First-principles data

At the HSE06+D3(BJ) level, a neutral S vacancy (next to 2 Sn and 1 V) in VSnPtS6 (Cm) (27-atom cell, from the pure elements) (remark: doubtful: it includes the strain energy of another functional's geometry) shows a formation energy of 0.59 eV.
At the r2SCAN meta-GGA level, a neutral Hg antisite on the Se site (site 6 of 7) in Cd7HgSe7Te (P3m1) (48-atom cell, from the pure elements) (remark: doubtful) shows a formation energy of 3.50 eV.
According to mBEEF, the neutral Mg self-interstitial in Mg3ZnSn2O8 (Imm2) (28-atom cell, from the pure elements) (remark: doubtful: it includes the strain energy of another functional's geometry) has a formation energy of 2.21 eV.
At the HSE06 hybrid DFT level, a neutral As antisite on the P site in ordered InP0.25As0.75 (Pmn2_1) (32-atom cell, from the pure elements) (remark: doubtful: it includes the strain energy of another functional's geometry) shows a formation energy of -0.11 eV.
According to PET-MAD-S 1.6 (machine-learned potential), a neutral N interstitial in PdBiSe (P3m1) (27-atom cell, from the pure elements) has a formation energy of 2.02 eV.
According to vdW-DF-cx, a neutral Zn vacancy (5-fold site) in CaCu2Zn2 (I4/mmm) (30-atom cell, from the pure elements) (remark: doubtful: it includes the strain energy of another functional's geometry) has a formation energy of 1.12 eV.
According to BEEF-vdW, a neutral Pd vacancy in Pd2Au5Ag (Pbam) (32-atom cell, from the pure elements) (remark: doubtful: it includes the strain energy of another functional's geometry) has a formation energy of 0.64 eV.
According to PET-OMat-S (machine-learned potential), a neutral H interstitial in ZrCo3Si2 (C2/m) (36-atom cell, from the pure elements) has a formation energy of -0.02 eV.
According to rVV10, a neutral Zr antisite on the Mo site in ZrMoSeTe3 (P3m1) (24-atom cell, from the pure elements) has a formation energy of -1.16 eV.
According to HSE06 hybrid DFT, a neutral Zn vacancy (site 1 of 2) in CdHg4Zn3Te8 (Cmm2) (32-atom cell, from the pure elements) (remark: doubtful: it includes the strain energy of another functional's geometry) has a formation energy of 2.88 eV.
According to r2SCAN+rVV10, a neutral O interstitial in Ta2CoAl3 (P6_3/mmc) (36-atom cell, from the pure elements) has a formation energy of -1.69 eV.
According to MS-PBEl, a neutral Al vacancy (next to 6 Ni) in HfNiAuAl (P-3m1) (32-atom cell, from the pure elements) (remark: doubtful: it includes the strain energy of another functional's geometry) has a formation energy of 3.64 eV.